DFT results

Calculations on the reaction CH3NH* → CH3* + NH* on Cu(111) with RPBE//rev-vdW-DF2 (remark: not checked against measurements) yield a surface reaction energy ΔE, each adsorbate in its own cell of 0.67 eV.